Computed values

r2SCAN+rVV10 on rescaled r2SCAN geometries predicts that one F atom captured by the Si monovacancy in CoSi2 (Fm-3m) (F coordination: 1 Si + 2 Co) (remark: not checked against measurements) has a ZPE-uncorrected E_bind(F_i–vacancy) with attraction taken as positive of 1.15 eV and a trapping energy of interstitial fluorine at the vacancy (positive if trapping is favourable, including r2SCAN zero-point energy) of 1.13 eV.
RPBE on rescaled r2SCAN geometries gives F trapped at a vacancy of C in Ti2CN (I41/amd) (F next to 6 Ti, one N atom moved from its own site to a site of C) (remark: not checked against measurements; the lowest interstitial has a host atom off its site, which may take a high barrier to reach; in the undisturbed crystal it would dissolve less, bind to vacancies much more strongly and perhaps move faster; the lone vacancy reconstructs, with one N atom moved from its own site to a site of C) a ZPE-uncorrected E_bind(F_i–vacancy) with attraction taken as positive of 4.35 eV and a trapping energy of interstitial fluorine at the vacancy (positive if trapping is favourable, including r2SCAN zero-point energy) of 4.36 eV.
PBEsol on rescaled r2SCAN geometries predicts that one F atom captured by the Nb monovacancy in Nb2N (P-31m) (F coordination: 3 Nb + 3 N) (remark: not checked against measurements) has a ZPE-uncorrected E_bind(F_i–vacancy) with attraction taken as positive of 2.53 eV and a trapping energy of interstitial fluorine at the vacancy (positive if trapping is favourable, including r2SCAN zero-point energy) of 2.55 eV.
r2SCAN+rVV10 on rescaled r2SCAN geometries predicts that F trapped at a vacancy of N in TiTaN2 (I41/amd) (F next to 3 Ta and 3 Ti and 12 N) (remark: not checked against measurements; the real crystal is probably full of vacancies, unlike this ideal one) has a ZPE-uncorrected E_bind(F_i–vacancy) with attraction taken as positive of 3.34 eV and a trapping energy of interstitial fluorine at the vacancy (positive if trapping is favourable, including r2SCAN zero-point energy) of 3.38 eV.